First-principles data

the rhombohedral LaPdGaAl (11-20) surface (R3m) (8.5 Å slab) was studied in PBEsol, where its E_vac − E_F equals 3.81 eV. the tetragonal Fe5PtPdNi3 (110) surface (P4mm) (3.7 Å slab) was studied in PBEsol+SOC, where its E_vac − E_F equals 4.82 eV. the trigonal SrCa3Cu4 (11-20) surface (P3m1) (4.2 Å slab) was studied in HSE06, where its E_vac − E_F equals 2.94 eV. Within PBEsol, a neutral Te vacancy (site 4 of 9) in a sheet of Hf4ZrSTe9 (30-atom cell) is found to have an E_vac − E_F of 4.65 eV. the tetragonal MgNb2Rh3 (110) surface (P4/mmm) (8.3 Å slab) was studied in r²SCAN, where its E_vac − E_F equals 4.42 eV. Within BEEF-vdW, a (110) slab of Sc3Ru2Co (approx. thickness: 9 Å, orientation: {110} (parent cubic basis), substitution: Ni for outermost Co) is found to have an E_vac − E_F of 4.12 eV. Within HSE06, a (100) slab of MgLaY (thickness t ≈ 8 Å) (remark: doubtful: this k-mesh is coarse for a metal) is found to have an E_vac − E_F of 2.99 eV. Within r²SCAN, a (100) film of PdNiP (about 14 Å thick (on the ordered crystal's own axes), with Pt for the outermost Ni) is found to have an E_vac − E_F of 5.30 eV. A neutral Sn vacancy in a sheet of ZrTi2Sn2Se10 (30 atoms/cell) was studied in HSE06 (remark: doubtful), where its E_vac − E_F equals 6.08 eV. Within r²SCAN, the orthorhombic HfCoAl2 (001) surface (Cmcm) (6.6 Å slab) is found to have an E_vac − E_F of 3.92 eV. the hexagonal Hf3O (11-20) surface (P6322) (13.8 Å slab) was studied in r²SCAN, where its E_vac − E_F equals 3.44 eV. the monoclinic PtPd5 (010) surface (C2/m) (8.2 Å slab) was studied in TM, where its E_vac − E_F equals 4.88 eV. Within r²SCAN, the cubic La6CSb2 (111) surface (Fm-3m) (11.5 Å slab) is found to have an E_vac − E_F of 2.83 eV. the rhombohedral Sc3ZnN (10-10) surface (R-3c) (5.3 Å slab) was studied in PBEsol, where its E_vac − E_F equals 3.17 eV. The (101) surface of CoPd2Al3 (P4/mmm) (11.1 Å film) was studied in HSE06 (remark: doubtful), where its E_vac − E_F equals 4.40 eV. A (110) slab of V2Mo (~11 Å thick, outermost V replaced by Nb) was studied in rev-vdW-DF2, where its E_vac − E_F equals 5.08 eV. A (10-10) slab of CoAuSn4 (approx. thickness: 8 Å, orientation: {211} (parent cubic basis), substitution: Bi for outermost Sn) was studied in LDA (remark: doubtful: a label or description may not fit the structure that was computed), where its E_vac − E_F equals 4.33 eV. Within LDA, a sheet of NbSn2S6 (C2/m) (2 layers) is found to have an E_vac − E_F of 5.98 eV. the tetragonal IrAuSn4 (101) surface (P4/mmm) (7.5 Å slab) was studied in r2SCAN+SOC, where its E_vac − E_F equals 4.36 eV. Within HSE06, the monoclinic CrRh2Te4 (001) surface (C2/m) (11.8 Å slab) is found to have an E_vac − E_F of 4.94 eV. Within SG4, the monoclinic SrRhBi (100) surface (P21/m) (10.9 Å slab) is found to have an E_vac − E_F of 2.97 eV. Within BLYP, a (110) film of Sn (about 8 Å thick) is found to have an E_vac − E_F of 3.80 eV. A (100) slab of ScHfSn (film thickness ca. 8 Å, Miller indices {110} in the underlying tetragonal lattice, Zr substitution at the outermost Sc positions) was studied in HSE06, where its E_vac − E_F equals 3.95 eV. Within PBEsol, the tetragonal Rh4Ni (101) surface (I4/m) (9.4 Å slab) is found to have an E_vac − E_F of 4.70 eV. Within HSE06, the (010) surface of Pd4CuSn (C2/m) (12.9 Å film) is found to have an E_vac − E_F of 4.49 eV. Within PBEsol, the (001) surface of ScRhAs (Pnma) (11.2 Å film) is found to have an E_vac − E_F of 3.51 eV. Within LDA, the orthorhombic Ir3Ni (110) surface (Pmmm) (6.5 Å slab) is found to have an E_vac − E_F of 5.31 eV. A (11-20) slab of W2C (~10 Å thick, outermost W replaced by V) was studied in r²SCAN (remark: doubtful), where its E_vac − E_F equals 3.42 eV. Within HSE06, a (001) film of IrGeSe (about 14 Å thick (on the ordered crystal's own axes), with S for the outermost Se) (remark: doubtful: this k-mesh is coarse for a metal) is found to have an E_vac − E_F of 4.74 eV. Within HISS, the (10-10) surface of ScPdP (P-62m) (17.0 Å film) is found to have an E_vac − E_F of 2.66 eV. The (10-10) surface of NiAs-type NbS (P63/mmc) (14.1 Å film) was studied in LDA, where its E_vac − E_F equals 4.51 eV. The (100) surface of ScNi2Ge2 (I4/mmm) (3.9 Å film) was studied in r²SCAN, where its E_vac − E_F equals 4.51 eV.